First-principles data

hafnon (HfSiO₄), Cu dopant on a Hf site, charge state 0, total spin 3/2, point group approx. Cs | DD-PBE0 on HSE06 geometries (remark: a lower, rearranged state exists; the ground state is unsure) | total spin population on the Cu atoms: 1.10 electrons | total spin population on the Hf atoms: -0.01 electrons | total spin population on the O atoms: 1.92 electrons | total spin population on the Si atoms: -0.01 electrons